Simulation summary

r²SCAN gives O_i near the a-Al₂O₃/a-InGa₃Zn₂O₈ interface (1.2 Å into the amorphous Al2O3 from interface 2, bonded to 1 Ga + 1 O + 1 Zn at charge +2, bonded to 2 Al + 1 Zn at charge -2, Fermi level at the VBM of amorphous InGa3Zn2O8, against O2 molecules) (remark: one site in one model; its depth differs with its charge; not checked against measurements) a formation energy (charge +1) of 0.82 eV.
r2SCAN with HSE06 band edges gives H_P in zinc blende GaP a transition level above valence band (+2/0) of 0.74 eV and a transition level below conduction band (+2/0) of 1.52 eV.
rev-vdW-DF2//r2SCAN+rVV10 predicts that the reaction [C5H15N2Si]* + Ru(tmm)(CO)3 → [C5H15N2Si]Ru(tmm)(CO)2* + CO (Ru(tmm)(CO)3 = tricarbonyl(trimethylenemethane)ruthenium) at a full inhibitor layer of tris(dimethylamino)(methyl)silane (bound by SiMe(NMe2)3 + H* → SiC5H15N2* + C2H7N; 1.4 per nm²), less one molecule per cell, on amorphous SiO2 with 4.1 OH per nm² (1.45 nm² cell) (remark: not checked against measurements; an unconfirmed saddle; one patch of a glass that a learned potential made; the slab has a lower form) has a transition-state energy (relative to the separated reactants) of 1.86 eV and an activation barrier (from the adsorbed state) of 2.56 eV.
HISS gives Re_Si in diamond cubic Si (total magnetic moment 2 μB for q = +1 and 1 μB for q = 0) (remark: such values missed their lab check) a relaxation energy (charge +1, from the geometry of charge 0) of 0.07 eV, a Huang Rhys factor (charge +1, from the geometry of charge 0) of 1.8, an effective phonon energy (charge +1, along the +1/0 configuration coordinate) of 37 meV, a relaxation energy (charge 0, from the geometry of charge +1) of 0.07 eV, a Huang Rhys factor (charge 0, from the geometry of charge +1) of 1.8 and an effective phonon energy (charge 0, along the +1/0 configuration coordinate) of 39 meV.